| formula | space group | functional | harmonic mean of the directional hole effective masses [m_e] |
|---|---|---|---|
| tetragonal Ba2S3 | I41md | PBEsol | 1.134 |
| tetragonal HfO9Pb3Ti2 | P4mm | PBE | 0.589 |